r²SCAN gives tetragonal Ir4 Sc1 Zn8 [I4/mmm, tetragonal] a spectral extent of optical hyperbolicity of 0.00 eV and an interband ε2 averaged over 800–2500 nm of 22.
r²SCAN gives hexagonal Au2 La1 Sn1 [P6_3/mmc, hexagonal] a spectral extent of optical hyperbolicity of 0.00 eV and an interband ε2 averaged over 800–2500 nm of 34.
r²SCAN gives CaYNi2 [Amm2] a spectral extent of optical hyperbolicity of 0.01 eV and an interband ε2 averaged over 800–2500 nm of 32.
r²SCAN predicts that InGa2Sn4 [Cmmm] has a spectral extent of optical hyperbolicity of 0.00 eV and an interband ε2 averaged over 800–2500 nm of 80.
r²SCAN gives tetragonal Ag2 Cu1 Sc1 [I-4m2, tetragonal] a spectral extent of optical hyperbolicity of 0.00 eV and an interband ε2 averaged over 800–2500 nm of 34.
r²SCAN predicts that rhombohedral In2 Mg2 Rh3 [R-3m, rhombohedral] has a spectral extent of optical hyperbolicity of 0.00 eV and an interband ε2 averaged over 800–2500 nm of 32.
r²SCAN gives tetragonal Ca2 Ge2 In1 Rh5 [P4/mbm, tetragonal] a spectral extent of optical hyperbolicity of 0.00 eV and an interband ε2 averaged over 800–2500 nm of 28.
r²SCAN gives monoclinic Ca2 Mg2 Zn1 [C2/c, monoclinic] a spectral extent of optical hyperbolicity of 0.00 eV and an interband ε2 averaged over 800–2500 nm of 45.
r²SCAN gives orthorhombic Ca1 Pb1 Pd1 [Pnma, orthorhombic] a spectral extent of optical hyperbolicity of 0.00 eV and an interband ε2 averaged over 800–2500 nm of 33.
r²SCAN gives monoclinic Mg1 Rh1 [C2/m, monoclinic] a spectral extent of optical hyperbolicity of 0.00 eV and an interband ε2 averaged over 800–2500 nm of 30.
r²SCAN gives YMg2Pd [Cmcm] a spectral extent of optical hyperbolicity of 0.00 eV and an interband ε2 averaged over 800–2500 nm of 44.
r²SCAN gives tetragonal As3 Pt4 Sb1 Sr2 [P-4m2, tetragonal] a spectral extent of optical hyperbolicity of 0.00 eV and an interband ε2 averaged over 800–2500 nm of 30.
r²SCAN predicts that Sr2Ni3PdAs4 [P-4m2] has a spectral extent of optical hyperbolicity of 0.00 eV and an interband ε2 averaged over 800–2500 nm of 33.
r²SCAN predicts that tetragonal Ga1 Sc2 Zr1 [P4/mmm, tetragonal] has a spectral extent of optical hyperbolicity of 0.00 eV and an interband ε2 averaged over 800–2500 nm of 32.
r²SCAN predicts that orthorhombic Ag2 Au2 Mg7 [Imm2, orthorhombic] has a spectral extent of optical hyperbolicity of 0.00 eV and an interband ε2 averaged over 800–2500 nm of 53.
r²SCAN gives tetragonal Au2 Cu2 Mg2 Sc1 Zr1 [P-4m2, tetragonal] a spectral extent of optical hyperbolicity of 0.00 eV and an interband ε2 averaged over 800–2500 nm of 34.
r²SCAN predicts that SrIr2Al5 [Immm] has a spectral extent of optical hyperbolicity of 0.00 eV and an interband ε2 averaged over 800–2500 nm of 35.
r²SCAN predicts that orthorhombic Ca1 Mg6 Ni6 [Immm, orthorhombic] has a spectral extent of optical hyperbolicity of 0.00 eV and an interband ε2 averaged over 800–2500 nm of 35.
r²SCAN gives orthorhombic Ru1 Ta3 [Cmcm, orthorhombic] a spectral extent of optical hyperbolicity of 0.00 eV and an interband ε2 averaged over 800–2500 nm of 54.
r²SCAN gives tetragonal Ag1 Sn1 Sr2 [P4/mmm, tetragonal] a spectral extent of optical hyperbolicity of 0.41 eV and an interband ε2 averaged over 800–2500 nm of 19.
r²SCAN gives Ba2CuAg [Pmc21] a spectral extent of optical hyperbolicity of 0.00 eV and an interband ε2 averaged over 800–2500 nm of 32.
r²SCAN predicts that tetragonal Al4 Cu1 Ir3 Y2 [P-4m2, tetragonal] has a spectral extent of optical hyperbolicity of 0.00 eV and an interband ε2 averaged over 800–2500 nm of 37.
r²SCAN predicts that orthorhombic Al2 La1 Rh1 [Cmcm, orthorhombic] has a spectral extent of optical hyperbolicity of 0.00 eV and an interband ε2 averaged over 800–2500 nm of 32.
r2SCAN+rVV10 predicts that tetragonal Ba2 Bi5 Ga1 [I4mm, tetragonal] has a spectral extent of optical hyperbolicity of 0.00 eV and an interband ε2 averaged over 800–2500 nm of 31.